First-principles data

formula; system; method; remark; Bader charge q of the lanthanum atom [e]; net Bader charge of all ligands [e]; outward displacement of the La atom [Å]; minimum La-surface bond length [Å]; remaining back-bond count of the La atom to the surface
LaF₃(0001) facet; top La atom (originally bonded to 9 F) carrying 2 py (py = pyridine), simulation cell with a 1.33 nm² cross-section parallel to the surface; r²SCAN+rVV10; a state may be metastable; 2.38; 0.12; 0.16; 2.38; 8